Relaxed structures from a DFT study of an ordered monolayer of the aminosilane C10H12F5NSi (O-H* + R-SiMe2(NMe2) → O-SiMe2R* + HNMe2, R = pentafluorophenyl) on 4H-SiC(0001), with one OH on each top Si atom

They can include metastable forms, forms that only their symmetry keeps from distorting, and reference structures, such as a clean host or a free molecule. Many lattices were held, and may come from another functional. Learned potentials proposed many of the starting structures, and made any amorphous part.

A slab (48 C, 10 F, 26 H, 8 O and 34 Si atoms), relaxed in rev-vdW-DF2 with the first 24 atoms held:
126
Lattice="-5.3259 9.2248 0 -5.3259 -3.0749 0 0 0 42" pbc="T T F"
H -2.663 -1.537 1
H -5.326 0 1
H 0 0 1
H -2.663 1.538 1
H -5.326 3.075 1
H -7.989 4.613 1
H -2.663 4.613 1
H -5.326 6.15 1
C -2.663 -1.537 2.098
C -5.326 0 2.098
C 0 0 2.098
C -2.663 1.537 2.098
C -5.326 3.075 2.098
C -7.989 4.612 2.098
C -2.663 4.612 2.098
C -5.326 6.15 2.098
Si -4.438 -1.537 2.729
Si -1.775 0 2.729
Si -4.438 1.537 2.729
Si -7.101 3.075 2.729
Si -1.775 3.075 2.729
Si -4.438 4.612 2.729
Si -7.101 6.15 2.729
Si -4.438 7.687 2.729
C -4.44 -1.539 4.621
C -7.101 0.002 4.624
C -1.776 0 4.626
C -4.438 1.537 4.629
C -7.099 3.074 4.63
C -4.437 4.611 4.623
C -7.1 6.15 4.624
C -4.438 7.686 4.628
Si -2.667 -1.539 5.255
Si -5.326 -0.003 5.258
Si -0.001 0.001 5.259
Si -2.661 1.542 5.258
Si -5.322 3.077 5.266
Si -7.986 4.614 5.257
Si -2.666 4.612 5.263
Si -5.325 6.144 5.26
C -2.671 -1.538 7.143
C -5.325 -0.006 7.148
C -2.657 1.545 7.147
C -7.985 4.617 7.145
C -0.002 -0.002 7.153
C -5.32 3.078 7.165
C -2.668 4.614 7.158
C -5.323 6.14 7.153
Si -3.544 0.015 7.777
Si -6.213 1.534 7.773
Si -0.892 1.534 7.801
Si -8.87 3.092 7.793
Si -3.541 3.069 7.815
Si -6.223 4.609 7.809
Si -8.877 6.143 7.79
Si -6.219 7.677 7.766
C -6.226 7.664 9.645
C -3.54 0.029 9.662
C -6.21 1.53 9.652
C -0.886 1.526 9.719
C -8.864 3.109 9.688
C -3.527 3.068 9.743
C -6.226 4.601 9.732
C -8.877 6.145 9.698
Si -2.672 -1.522 10.24
Si -5.314 0.001 10.26
Si -7.972 1.566 10.274
Si -5.315 3.053 10.289
Si -5.318 6.14 10.271
Si -5.328 9.187 10.272
Si -2.642 1.521 10.423
Si -7.997 4.641 10.422
O -2.631 -1.417 11.897
O -5.253 -0.033 11.92
O -7.831 1.707 11.922
O -5.261 2.914 11.941
O -5.261 6.053 11.93
O -5.318 8.986 11.92
O -2.611 1.387 12.093
O -8.074 4.71 12.101
H -0.895 -0.482 12.238
H -3.453 -1.009 12.254
H -5.122 0.847 12.337
H -6.155 2.784 12.333
H -4.867 6.863 12.321
H -3.352 4.985 12.376
H -5.104 -1.358 13.581
Si -2.235 1.551 13.729
Si -7.776 5.075 13.724
H -6.343 7.102 13.656
H -7.437 0.918 13.956
H -3.784 3.39 13.968
H -5.588 3.943 13.97
C -5.812 -1.879 14.225
F -5.248 1.381 14.237
H -6.945 2.811 14.24
C -7.189 6.755 14.247
H -0.223 0.136 14.269
C -2.767 3.207 14.325
F -4.053 5.616 14.271
H -7.965 7.523 14.262
C -6.585 3.832 14.398
C -3.228 0.58 15.13
C -9.114 4.709 15.128
H -5.731 -1.476 15.247
C -4.557 0.944 15.327
C -4.102 6.446 15.349
H -6.845 6.608 15.284
H -2.773 3.222 15.424
H -6.515 3.977 15.486
F -1.336 -0.339 16.312
C -2.611 0.132 16.305
C -9.223 5.488 16.285
F -9.026 6.833 16.266
C -5.221 0.962 16.546
C -4.405 5.877 16.58
F -6.497 1.402 16.662
F -4.622 4.548 16.725
C -9.555 4.985 17.543
C -3.23 0.098 17.554
C -4.545 0.525 17.684
C -4.473 6.702 17.7
F -2.57 -0.385 18.627
F -9.669 5.817 18.599
F -5.169 0.491 18.875
F -4.798 6.192 18.9

A slab (32 C, 16 H, 8 O and 32 Si atoms), relaxed in rev-vdW-DF2 with the first 24 atoms held:
88
Lattice="-5.3259 9.2248 0 -5.3259 -3.0749 0 0 0 42" pbc="T T F"
H -2.663 -1.537 1
H -5.326 0 1
H 0 0 1
H -2.663 1.538 1
H -5.326 3.075 1
H -7.989 4.613 1
H -2.663 4.613 1
H -5.326 6.15 1
C -2.663 -1.538 2.098
C -5.326 0 2.098
C 0 0 2.098
C -2.663 1.537 2.098
C -5.326 3.075 2.098
C -7.989 4.612 2.098
C -2.663 4.612 2.098
C -5.326 6.15 2.098
Si -4.438 -1.537 2.729
Si -1.775 0 2.729
Si -4.438 1.537 2.729
Si -7.101 3.075 2.729
Si -1.775 3.075 2.729
Si -4.438 4.612 2.729
Si -7.101 6.15 2.729
Si -4.438 7.687 2.729
C -4.438 -1.539 4.625
C -1.775 0.001 4.625
C -4.438 1.536 4.625
C -7.101 3.076 4.625
C -1.775 3.076 4.625
C -4.438 4.611 4.625
C -7.101 6.151 4.625
C -4.438 7.686 4.625
Si -2.663 -1.536 5.26
Si -5.326 -0.002 5.26
Si -7.989 1.539 5.26
Si -2.663 1.539 5.26
Si -5.326 3.073 5.26
Si -7.989 4.614 5.26
Si -5.326 6.148 5.26
Si -5.326 9.223 5.259
C -2.663 -1.533 7.151
C -5.326 -0.005 7.151
C -7.989 1.542 7.151
C -2.663 1.542 7.151
C -5.326 3.07 7.151
C -7.989 4.617 7.151
C -5.326 6.145 7.151
C -5.326 9.221 7.151
Si -3.551 0.007 7.792
Si -6.214 1.531 7.791
Si -0.888 1.531 7.791
Si -8.877 3.082 7.791
Si -3.551 3.082 7.791
Si -6.214 4.606 7.791
Si -8.876 6.157 7.791
Si -6.214 7.681 7.79
C -3.544 0.017 9.693
C -6.207 1.519 9.691
C -0.881 1.519 9.691
C -8.87 3.092 9.692
C -3.544 3.092 9.692
C -6.207 4.594 9.691
C -8.869 6.167 9.693
C -6.207 7.669 9.69
Si -2.649 -1.516 10.307
Si -5.313 -0.022 10.306
Si -7.975 1.559 10.307
Si -2.649 1.559 10.307
Si -5.312 3.053 10.307
Si -7.975 4.634 10.307
Si -10.639 6.128 10.306
Si -5.313 6.128 10.306
O -2.534 -1.43 11.973
O -5.207 -0.113 11.971
O -7.866 1.647 11.972
O -2.537 1.646 11.973
O -5.207 2.96 11.972
O -7.865 4.721 11.972
O -10.534 6.036 11.971
O -5.207 6.035 11.971
H -3.342 -1.057 12.392
H -6.025 -0.478 12.38
H -3.351 2.012 12.389
H -6.027 2.596 12.379
H -8.678 5.093 12.386
H -3.354 5.092 12.385
H -6.027 5.672 12.379
H -6.027 8.746 12.378

A slab (48 C, 10 F, 26 H, 8 O and 34 Si atoms), relaxed in rev-vdW-DF2 with the first 24 atoms held:
126
Lattice="-2.663 10.7622 0 -5.3259 -3.0749 0 0 0 42" pbc="T T F"
H -2.663 -1.537 1
H -5.326 0 1
H 0 0 1
H -2.663 1.538 1
H -5.326 3.075 1
H -2.663 4.613 1
H -5.326 6.15 1
H -2.663 7.688 1
C -2.663 -1.538 2.098
C -5.326 0 2.098
C 0 0 2.098
C -2.663 1.537 2.098
C -5.326 3.075 2.098
C -2.663 4.612 2.098
C -5.326 6.15 2.098
C -2.663 7.687 2.098
Si -4.438 -1.538 2.729
Si -1.775 0 2.729
Si -4.438 1.537 2.729
Si -1.775 3.075 2.729
Si -4.438 4.612 2.729
Si -7.101 6.15 2.729
Si -1.775 6.15 2.729
Si -4.438 7.687 2.729
C -4.437 -1.538 4.625
C -1.774 0.001 4.62
C -4.439 1.537 4.629
C -1.774 3.075 4.629
C -4.439 4.613 4.622
C -7.1 6.149 4.628
C -1.775 6.149 4.623
C -4.438 7.687 4.63
Si -2.661 -1.532 5.259
Si -5.323 -0.003 5.264
Si -0.002 0.001 5.258
Si -2.662 1.535 5.258
Si -5.327 3.079 5.259
Si -2.666 4.613 5.257
Si -5.324 6.146 5.264
Si -2.66 7.685 5.259
C -2.657 -1.526 7.149
C -0.005 0.001 7.149
C -2.662 1.532 7.148
C -2.67 4.613 7.147
C -2.658 7.681 7.148
C -5.323 -0.006 7.16
C -5.327 3.082 7.151
C -5.324 6.146 7.161
Si -3.547 0.008 7.811
Si -6.217 1.54 7.766
Si -0.897 1.534 7.804
Si -3.547 3.063 7.781
Si -6.223 4.613 7.816
Si -3.545 6.157 7.803
Si -6.211 7.697 7.763
Si -3.54 9.211 7.789
C -6.222 1.541 9.642
C -6.203 7.706 9.635
C -3.548 0.013 9.741
C -0.898 1.53 9.721
C -3.545 3.05 9.668
C -6.225 4.616 9.747
C -3.539 6.158 9.72
C -3.531 9.203 9.679
Si -2.663 4.592 10.248
Si -7.961 7.672 10.248
Si -5.34 0.011 10.294
Si -5.32 3.062 10.268
Si -5.32 6.178 10.277
Si -5.308 9.227 10.275
Si -2.662 1.542 10.412
Si -2.673 7.685 10.446
O -5.43 0.174 11.947
O -5.249 3.03 11.927
O -2.569 4.46 11.906
O -5.29 6.363 11.922
O -7.785 7.542 11.897
O -5.211 9.273 11.931
O -2.65 1.599 12.085
O -2.766 7.719 12.123
H -1.038 3.459 12.21
H -5.186 2.119 12.295
H -3.389 4.103 12.316
H -6.197 6.576 12.256
H -5.059 8.385 12.326
H -3.271 10.275 12.33
H -5.445 4.424 13.383
H -3.62 -0.98 13.7
Si -2.605 1.233 13.73
Si -2.495 7.422 13.776
H -5.408 -1.838 13.95
H -2.199 4.978 14.036
H -0.804 -0.389 14.08
H -4.846 0.21 14.104
C -6.104 4.85 14.136
H -3.926 5.423 14.075
C -3.807 -0.059 14.247
H -6.004 5.932 14.159
C -0.941 0.674 14.315
F -5.593 7.842 14.339
C -2.919 5.722 14.375
F -5.386 2.221 14.593
C -3.087 2.559 15.087
H -5.832 4.493 15.129
C -3.461 8.361 15.232
H -3.639 -0.202 15.325
H -0.957 0.719 15.413
C -4.84 8.266 15.4
C -4.426 2.602 15.477
H -2.887 5.765 15.476
F -0.869 3.018 15.882
C -2.209 2.98 16.094
C -2.801 8.821 16.388
F -6.777 5.896 16.462
F -4.222 -2.208 16.616
C -5.539 8.606 16.555
C -4.88 2.989 16.734
F -6.203 3.011 17.018
C -2.605 3.361 17.376
C -3.451 9.169 17.572
C -3.958 3.373 17.702
C -4.834 9.069 17.66
F -1.69 3.71 18.303
F -2.744 9.612 18.633
F -2.82 -1.331 18.781
F -4.367 3.752 18.924

A slab (32 C, 16 H, 8 O and 32 Si atoms), relaxed in rev-vdW-DF2 with the first 24 atoms held:
88
Lattice="-2.663 10.7622 0 -5.3259 -3.0749 0 0 0 42" pbc="T T F"
H -2.663 -1.537 1
H -5.326 0 1
H 0 0 1
H -2.663 1.538 1
H -5.326 3.075 1
H -2.663 4.613 1
H -5.326 6.15 1
H -2.663 7.688 1
C -2.663 -1.538 2.098
C -5.326 0 2.098
C 0 0 2.098
C -2.663 1.537 2.098
C -5.326 3.075 2.098
C -2.663 4.612 2.098
C -5.326 6.15 2.098
C -2.663 7.687 2.098
Si -4.438 -1.538 2.729
Si -1.775 0 2.729
Si -4.438 1.537 2.729
Si -1.775 3.075 2.729
Si -4.438 4.612 2.729
Si -7.101 6.15 2.729
Si -1.775 6.15 2.729
Si -4.438 7.687 2.729
C -4.438 -1.538 4.625
C -1.775 0 4.625
C -4.438 1.537 4.625
C -1.775 3.074 4.625
C -4.438 4.612 4.625
C -7.101 6.149 4.625
C -1.775 6.149 4.625
C -4.438 7.687 4.625
Si -2.663 -1.538 5.259
Si -5.326 0 5.26
Si 0 0 5.259
Si -2.662 1.537 5.26
Si -5.326 3.074 5.26
Si -2.662 4.612 5.26
Si -5.326 6.149 5.26
Si -2.662 7.687 5.26
C -5.325 -0.001 7.151
C -2.662 1.536 7.151
C -5.326 3.073 7.151
C -2.663 4.611 7.151
C -5.325 6.149 7.151
C -2.662 7.686 7.15
C -5.326 9.223 7.151
C -2.662 10.761 7.151
Si -3.55 -0.001 7.791
Si -6.213 1.536 7.791
Si -0.887 1.536 7.791
Si -3.55 3.074 7.792
Si -6.213 4.611 7.791
Si -3.55 6.149 7.791
Si -6.213 7.686 7.792
Si -3.55 9.224 7.791
C -3.543 0 9.692
C -6.206 1.536 9.691
C -0.88 1.537 9.691
C -3.543 3.075 9.693
C -6.206 4.611 9.691
C -3.543 6.15 9.691
C -6.206 7.686 9.693
C -3.543 9.225 9.691
Si -5.31 -0.001 10.306
Si -2.647 1.537 10.306
Si -5.311 3.073 10.307
Si -2.648 4.613 10.306
Si -5.31 6.148 10.306
Si -7.975 7.687 10.306
Si -2.647 7.687 10.306
Si -5.31 9.223 10.306
O -5.187 0 11.971
O -2.524 1.536 11.971
O -5.195 3.068 11.972
O -2.526 4.618 11.972
O -5.187 6.143 11.971
O -7.858 7.688 11.971
O -2.524 7.693 11.971
O -5.188 9.221 11.971
H -3.394 -1.551 12.425
H -6.056 -0.004 12.426
H -0.741 0.008 12.42
H -3.393 1.537 12.425
H -6.066 3.047 12.422
H -3.396 4.644 12.425
H -6.056 6.114 12.425
H -3.394 7.716 12.424

A slab (48 C, 10 F, 26 H, 8 O and 34 Si atoms), relaxed in rev-vdW-DF2 with the first 24 atoms held:
126
Lattice="-5.3259 6.1498 0 -5.3259 -6.1498 0 0 0 42" pbc="T T F"
H -5.326 -3.075 1
H -7.989 -1.537 1
H -2.663 -1.537 1
H -5.326 0 1
H 0 0 1
H -7.989 1.538 1
H -2.663 1.538 1
H -5.326 3.075 1
C -5.326 -3.075 2.098
C -7.989 -1.537 2.098
C -2.663 -1.537 2.098
C -5.326 0 2.098
C 0 0 2.098
C -7.989 1.537 2.098
C -2.663 1.537 2.098
C -5.326 3.075 2.098
Si -4.438 -4.612 2.729
Si -7.101 -3.075 2.729
Si -4.438 -1.537 2.729
Si -7.101 0 2.729
Si -1.775 0 2.729
Si -4.438 1.537 2.729
Si -7.101 3.075 2.729
Si -4.438 4.612 2.729
C -4.437 -4.615 4.627
C -7.1 -3.073 4.621
C -4.439 -1.538 4.628
C -7.104 0.002 4.625
C -1.778 0.002 4.625
C -4.437 1.535 4.627
C -7.1 3.077 4.621
C -4.439 4.612 4.628
Si -5.326 -3.079 5.257
Si -7.988 -1.539 5.258
Si -2.662 -1.539 5.258
Si -5.331 -0.001 5.262
Si -0.005 -0.001 5.262
Si -7.986 1.544 5.261
Si -2.66 1.544 5.261
Si -5.326 3.071 5.257
C -5.327 -3.084 7.146
C -7.987 -1.538 7.149
C -2.661 -1.538 7.149
C -5.327 3.066 7.146
C -5.334 -0.005 7.156
C -0.008 -0.005 7.156
C -7.984 1.552 7.154
C -2.658 1.552 7.154
Si -6.209 -4.609 7.81
Si -3.564 -3.065 7.799
Si -6.209 -1.559 7.794
Si -8.874 0.01 7.763
Si -3.548 0.01 7.763
Si -6.209 1.54 7.81
Si -3.564 3.085 7.799
Si -6.209 4.59 7.794
C -8.867 0.027 9.633
C -3.541 0.027 9.633
C -6.2 -4.619 9.738
C -3.566 -3.046 9.704
C -6.201 -1.578 9.699
C -6.2 1.531 9.738
C -3.566 3.103 9.704
C -6.201 4.572 9.699
Si -7.979 -1.496 10.262
Si -2.653 -1.496 10.262
Si -5.298 -0.034 10.258
Si -7.992 1.562 10.282
Si -2.666 1.562 10.281
Si -5.298 6.116 10.258
Si -5.314 -3.094 10.432
Si -5.314 3.056 10.432
O -7.868 -1.301 11.902
O -2.541 -1.301 11.902
O -10.44 -0.202 11.901
O -5.114 -0.201 11.902
O -8.014 1.652 11.932
O -2.688 1.652 11.932
O -5.177 -3.168 12.13
O -5.178 2.982 12.13
H -8.671 -0.874 12.286
H -3.343 -0.873 12.287
H -5.945 -0.504 12.333
H -0.62 -0.506 12.331
H -8.826 2.099 12.262
H -3.501 2.097 12.263
H -7.055 0.719 13.529
H -1.726 0.718 13.527
Si -5.691 -3.401 13.747
Si -5.692 2.749 13.746
H -7.946 -2.487 13.826
H -2.621 -2.487 13.826
H -5.382 -5.828 14.044
H -5.385 0.322 14.046
C -6.204 -5.128 14.138
C -6.207 1.024 14.138
H -6.814 -1.18 14.209
H -1.491 -1.179 14.211
C -7.006 -2.245 14.325
C -7.008 3.906 14.325
F -8.855 0.696 14.762
F -3.528 0.7 14.754
C -4.401 -3.273 15.217
H -6.494 1.028 15.199
H -1.166 1.025 15.198
C -4.403 2.878 15.216
H -7.115 -2.441 15.404
H -7.116 3.708 15.404
C -9.015 1.741 15.618
C -3.689 1.741 15.614
F -5.121 -1.111 15.987
F -5.124 5.037 15.991
C -4.47 -2.283 16.206
C -4.472 3.865 16.207
C -8.412 1.582 16.862
C -3.085 1.581 16.857
F -2.381 0.462 17.148
F -7.709 0.464 17.154
C -3.911 -2.406 17.48
C -3.912 3.741 17.48
C -3.198 -3.554 17.81
C -3.197 2.593 17.807
F -9.393 -1.432 18.397
F -4.067 -1.427 18.395
F -7.954 2.466 19.02
F -2.625 2.461 19.016

A slab (32 C, 16 H, 8 O and 32 Si atoms), relaxed in rev-vdW-DF2 with the first 24 atoms held:
88
Lattice="-5.3259 9.2248 0 -5.3259 -3.0749 0 0 0 42" pbc="T T F"
H -2.663 -1.537 1
H -5.326 0 1
H 0 0 1
H -2.663 1.538 1
H -5.326 3.075 1
H -7.989 4.613 1
H -2.663 4.613 1
H -5.326 6.15 1
C -2.663 -1.537 2.098
C -5.326 0 2.098
C 0 0 2.098
C -2.663 1.537 2.098
C -5.326 3.075 2.098
C -7.989 4.612 2.098
C -2.663 4.612 2.098
C -5.326 6.15 2.098
Si -4.438 -1.537 2.729
Si -1.775 0 2.729
Si -4.438 1.537 2.729
Si -7.101 3.075 2.729
Si -1.775 3.075 2.729
Si -4.438 4.612 2.729
Si -7.101 6.15 2.729
Si -4.438 7.687 2.729
C -4.439 -1.538 4.625
C -7.1 0 4.625
C -1.776 -0.001 4.625
C -4.437 1.538 4.625
C -7.102 3.074 4.625
C -9.763 4.613 4.625
C -4.439 4.612 4.625
C -7.1 6.15 4.625
Si -2.664 -1.538 5.26
Si -5.325 0 5.26
Si -0.001 -0.001 5.26
Si -2.662 1.538 5.26
Si -5.327 3.074 5.26
Si -7.987 4.613 5.26
Si -2.664 4.612 5.26
Si -5.325 6.15 5.26
C -2.665 -1.539 7.151
C -5.322 0.002 7.151
C -0.002 -0.001 7.151
C -2.66 1.539 7.151
C -5.328 3.073 7.151
C -7.986 4.614 7.151
C -2.666 4.611 7.151
C -5.323 6.152 7.151
Si -6.209 -1.535 7.791
Si -3.546 0.003 7.791
Si -6.217 1.536 7.791
Si -8.873 3.078 7.792
Si -3.554 3.073 7.792
Si -6.21 4.615 7.791
Si -8.88 6.148 7.791
Si -6.217 7.686 7.791
C -6.208 -1.528 9.692
C -3.545 0.008 9.692
C -6.224 1.537 9.69
C -8.871 3.083 9.691
C -3.56 3.074 9.692
C -6.208 4.62 9.691
C -8.885 6.149 9.691
C -6.222 7.687 9.692
Si -2.669 -1.536 10.308
Si -5.323 0.009 10.307
Si -0.007 0.002 10.307
Si -2.659 1.545 10.308
Si -5.334 3.076 10.308
Si -7.986 4.619 10.308
Si -2.671 4.614 10.307
Si -5.323 6.157 10.308
O -5.311 -0.025 11.978
O -7.969 1.511 11.977
O -2.644 1.505 11.978
O -5.314 3.041 11.977
O -7.971 4.582 11.979
O -10.629 6.124 11.977
O -5.31 6.119 11.977
O -7.972 7.658 11.978
H -3.466 -1.206 12.383
H -0.799 0.333 12.381
H -5.211 0.867 12.379
H -2.526 2.394 12.381
H -6.139 3.396 12.378
H -3.466 4.939 12.383
H -7.868 5.472 12.382
H -5.201 7.008 12.382

A slab (28 C, 5 F, 15 H, 5 O and 21 Si atoms), relaxed in rev-vdW-DF2 with the first 15 atoms held:
74
Lattice="-5.3259 -6.1498 0 2.663 -4.6124 0 0 0 42" pbc="T T F"
H -2.663 -7.687 1
H 0 -6.149 1
H -2.663 -4.612 1
H 0 -3.075 1
H 0 0 1
C -2.663 -7.687 2.098
C 0 -6.15 2.098
C -2.663 -4.612 2.098
C 0 -3.075 2.098
C 0 0 2.098
Si -1.775 -9.225 2.729
Si -1.775 -6.15 2.729
Si 0.888 -4.612 2.729
Si -1.775 -3.075 2.729
Si 0.888 -1.538 2.729
C -1.779 -9.224 4.624
C -1.774 -6.155 4.624
C 0.889 -4.609 4.625
C -1.772 -3.079 4.625
C 0.885 -1.534 4.625
Si -2.67 -7.689 5.263
Si 0.007 -6.151 5.253
Si -2.665 -4.618 5.251
Si 2.662 -4.61 5.265
Si 0.004 -3.071 5.265
C 0.011 -6.148 7.137
C -2.669 -4.622 7.135
C -2.664 -10.759 7.162
C -2.674 -7.692 7.159
C 0.006 -3.067 7.163
Si -0.887 -7.686 7.753
Si -3.559 -6.152 7.806
Si -0.89 -4.613 7.76
Si 1.779 -3.086 7.826
Si -0.881 -1.527 7.811
C -0.882 -7.686 9.621
C -0.889 -4.617 9.632
C -3.555 -6.154 9.726
C -0.876 -1.523 9.728
C 1.784 -3.093 9.764
Si -2.648 -4.593 10.245
Si -2.626 -7.69 10.278
Si -0.008 -6.148 10.26
Si -0.017 -3.096 10.304
Si -5.306 -6.166 10.453
O -2.338 -7.71 11.926
O -0.023 -6.139 11.905
O -2.539 -4.461 11.906
O -0.076 -3.165 11.954
O -5.166 -6.182 12.132
H -0.91 -6.167 12.32
H -3.353 -4.045 12.28
H -0.931 -3.556 12.262
H -3.098 -7.845 12.527
H 1.188 -2.822 13.586
Si 0.139 -0.517 13.744
H 0.874 -6.587 13.931
C -4.058 -8.07 14.205
F -2.197 -5.672 14.153
H 0.326 -4.915 14.181
H -3.016 -7.786 14.381
C 1.133 -5.624 14.389
C -4.409 -5.413 15.044
C -3.048 -5.082 15.041
H 0.842 -2.186 15.185
H 1.218 -5.76 15.478
C -2.446 -4.209 15.945
F -1.128 -3.924 15.863
C -2.422 -9.539 16.173
F 1.618 -3.742 16.443
C -0.541 -8.263 16.969
C -1.869 -8.654 17.098
F 0.013 -7.402 17.841
F -2.618 -8.163 18.11

A slab (28 C, 5 F, 15 H, 5 O and 21 Si atoms), relaxed in rev-vdW-DF2 with the first 15 atoms held:
74
Lattice="-5.3259 -6.1498 0 2.663 -4.6124 0 0 0 42" pbc="T T F"
H -2.663 -7.687 1
H 0 -6.149 1
H -2.663 -4.612 1
H 0 -3.075 1
H 0 0 1
C -2.663 -7.687 2.098
C 0 -6.15 2.098
C -2.663 -4.612 2.098
C 0 -3.075 2.098
C 0 0 2.098
Si -1.775 -9.225 2.729
Si -1.775 -6.15 2.729
Si 0.888 -4.612 2.729
Si -1.775 -3.075 2.729
Si 0.888 -1.538 2.729
C -1.777 -9.224 4.625
C -1.775 -6.153 4.626
C 0.887 -4.611 4.626
C -1.774 -3.077 4.625
C 0.887 -1.536 4.625
Si -2.667 -7.688 5.262
Si 0.003 -6.151 5.256
Si -2.664 -4.615 5.256
Si 2.662 -4.612 5.26
Si 0.002 -3.072 5.264
C 0.004 -6.151 7.144
C -2.666 -4.616 7.145
C -2.67 -7.69 7.158
C 0.003 -3.069 7.16
C 0 0 7.151
Si -0.889 -7.687 7.774
Si -3.559 -6.149 7.798
Si -0.887 -4.614 7.773
Si 1.781 -3.087 7.808
Si -0.886 -1.527 7.802
C -3.538 -9.243 9.725
C -0.886 -7.687 9.663
C -3.555 -6.146 9.706
C -0.881 -4.613 9.658
C -0.883 -1.521 9.711
Si -2.651 -7.688 10.277
Si -0.001 -6.149 10.289
Si -2.643 -4.601 10.27
Si 0 -3.075 10.28
Si -5.307 -6.161 10.419
O -2.551 -7.713 11.945
O 0.006 -6.19 11.948
O -2.457 -4.538 11.927
O 0.065 -3.018 11.932
O -5.162 -6.218 12.085
H -0.882 -6.062 12.348
H -3.42 -7.905 12.362
H -3.231 -4.186 12.412
H -0.807 -3.157 12.364
Si -2.627 -10.637 13.746
H 0.305 -5.094 13.872
H -1.874 -8.245 13.971
H 0.568 -3.35 13.956
H -3.167 -4.745 14.226
C 0.94 -4.312 14.29
C -1.581 -9.217 14.379
F -1.524 -2.391 14.876
C 0.569 -1.234 15.044
F -2.544 -6.527 15.431
H 0.906 -4.358 15.389
H -1.722 -9.177 15.471
C -0.431 -2.041 15.609
C -3.623 -7.244 15.851
C -0.366 -2.6 16.88
C -3.494 -7.81 17.12
F -1.359 -3.388 17.344
C 0.783 -2.408 17.646
F -2.361 -7.645 17.837
F 0.896 -2.98 18.859

A slab (28 C, 5 F, 15 H, 5 O and 21 Si atoms), relaxed in rev-vdW-DF2 with the first 15 atoms held:
74
Lattice="-5.3259 -6.1498 0 2.663 -4.6124 0 0 0 42" pbc="T T F"
H -2.663 -7.687 1
H 0 -6.149 1
H -2.663 -4.612 1
H 0 -3.075 1
H 0 0 1
C -2.663 -7.687 2.098
C 0 -6.15 2.098
C -2.663 -4.612 2.098
C 0 -3.075 2.098
C 0 0 2.098
Si -1.775 -9.225 2.729
Si -1.775 -6.15 2.729
Si 0.888 -4.612 2.729
Si -1.775 -3.075 2.729
Si 0.888 -1.538 2.729
C -1.779 -9.225 4.625
C -1.773 -6.155 4.625
C 0.888 -4.609 4.626
C -1.772 -3.078 4.624
C 0.885 -1.534 4.625
Si -2.669 -7.689 5.263
Si 0.008 -6.151 5.254
Si -2.665 -4.618 5.251
Si 2.66 -4.611 5.266
Si 0.004 -3.069 5.265
C 0.013 -6.15 7.14
C -2.669 -4.62 7.133
C -2.673 -7.69 7.158
C 2.659 -4.612 7.163
C 0.007 -3.067 7.163
Si -0.886 -7.687 7.755
Si -3.561 -6.15 7.802
Si -0.89 -4.614 7.756
Si 1.781 -3.085 7.826
Si -0.88 -1.53 7.819
C -0.885 -7.688 9.626
C -0.894 -4.619 9.622
C -3.565 -6.15 9.712
C 1.781 -3.088 9.76
C -0.878 -1.527 9.755
Si -2.636 -7.677 10.28
Si -0.021 -6.151 10.251
Si -2.664 -4.602 10.257
Si -0.024 -3.107 10.306
Si -5.307 -6.153 10.452
O -2.387 -7.584 11.918
O -0.107 -6.129 11.917
O -2.686 -4.593 11.906
O -0.142 -3.243 11.96
O -5.241 -6.192 12.131
H -1.011 -6.404 12.227
H -0.124 -4.191 12.244
H -2.45 -3.728 12.302
H -3.162 -7.512 12.507
H 1.214 -2.721 13.512
Si 0.128 -0.448 13.764
H 0.872 -6.525 13.924
C -4.057 -8.005 14.18
F -2.198 -5.582 14.2
H 0.308 -4.875 14.297
H -3.016 -7.724 14.372
C 1.134 -5.583 14.423
C -4.429 -5.348 15.064
C -3.068 -5.013 15.08
H 0.833 -2.166 15.142
H 1.253 -5.773 15.501
F -1.162 -3.862 15.942
C -2.482 -4.15 16.004
C -2.457 -9.486 16.189
F 1.578 -3.69 16.434
C -0.589 -8.22 17.026
C -1.919 -8.612 17.133
F -0.046 -7.371 17.917
F -2.68 -8.138 18.143

A slab (32 C, 5 F, 17 H, 6 O and 25 Si atoms), relaxed in rev-vdW-DF2 with the first 18 atoms held:
85
Lattice="-5.3259 6.1498 0 -5.3259 -3.0749 0 0 0 42" pbc="T T F"
H -2.663 -1.537 1
H -5.326 0 1
H 0 0 1
H -7.989 1.538 1
H -2.663 1.538 1
H -5.326 3.075 1
C -2.663 -1.538 2.098
C -5.326 0 2.098
C 0 0 2.098
C -7.989 1.537 2.098
C -2.663 1.537 2.098
C -5.326 3.075 2.098
Si -4.438 -1.538 2.729
Si -7.101 0 2.729
Si -1.775 0 2.729
Si -4.438 1.537 2.729
Si -7.101 3.075 2.729
Si -4.438 4.612 2.729
C -4.438 -1.538 4.627
C -7.102 0.001 4.623
C -1.777 -0.001 4.626
C -4.44 1.54 4.621
C -7.1 3.073 4.627
C -4.436 4.613 4.627
Si -5.327 0.004 5.253
Si -7.987 1.536 5.268
Si -2.667 1.54 5.255
Si -5.325 3.077 5.262
Si -7.987 4.609 5.261
Si -5.327 6.147 5.261
C -5.327 0.006 7.139
C -2.671 1.539 7.143
C -7.984 1.533 7.168
C -5.323 3.079 7.154
C -7.985 4.602 7.153
C -5.33 6.145 7.153
Si -6.219 -1.532 7.763
Si -3.549 -0.008 7.77
Si -6.2 1.548 7.802
Si -8.882 3.07 7.796
Si -3.557 3.073 7.809
Si -6.213 4.604 7.811
C -6.223 -1.525 9.643
C -3.55 -0.017 9.655
C -6.186 1.559 9.71
C -8.889 3.061 9.702
C -3.555 3.07 9.726
C -6.216 4.603 9.725
Si -5.323 -0.001 10.26
Si -0.019 0.018 10.289
Si -7.969 1.536 10.295
Si -2.66 1.514 10.265
Si -8.004 4.601 10.313
Si -5.315 3.094 10.427
O -5.4 -2.892 11.943
O -5.319 0.038 11.94
O -2.559 1.36 11.928
O -7.91 1.633 11.945
O -2.763 -1.496 11.976
O -5.301 3.135 12.089
H -1.007 0.329 12.244
H -5.105 -0.85 12.316
H -3.328 0.888 12.318
H -7.153 1.147 12.339
H -8.19 3.776 12.404
H -2.65 2.944 13.781
Si -5.192 3.053 13.762
F -9.138 2.74 13.911
H -5.905 0.732 14.096
H -7.303 1.808 14.42
C -3.487 2.627 14.4
H -3.434 1.53 14.509
C -6.223 1.699 14.508
C -10.293 2.758 14.616
C -5.736 4.67 14.69
F -4.516 -1.091 15.052
C -5.268 -2.199 15.262
H -3.372 3.058 15.409
H -5.977 1.685 15.584
C -6.794 4.757 15.606
F -7.573 3.683 15.9
C -1.017 0.916 16.144
C -1.774 -0.237 16.328
F -6.625 -1.037 16.833
F -2.79 -0.229 17.22
